Calculated properties

[r²SCAN] VRuRh3Ir (Amm2): hyperbolic bandwidth = 0.00 eV, chroma √(a*² + b*²) = 0.0, L* = 89, CIELAB red–green component = 0.00, CIE 1976 colour parameter b* = 0.0, minimum plasma energy over polarizations = 4.83 eV
[r²SCAN] Li2MgB3 (#194): hyperbolic bandwidth = 3.06 eV, chroma √(a*² + b*²) = 4, L* = 68, CIELAB red–green component = 1, CIE 1976 colour parameter b* = -4, minimum plasma energy over polarizations = 3.04 eV